DFT results

Crystal, Case, Method, Remark, Segregation energy from an interstitial site in bulk Au (negative if bound) (most stable site) [eV]
fcc Au Σ11 (113)[11̄0] symmetric tilt grain boundary containing H solute, area per solute atom of 0.71 nm², r2SCAN meta-GGA, this method missed its lab check, -0.24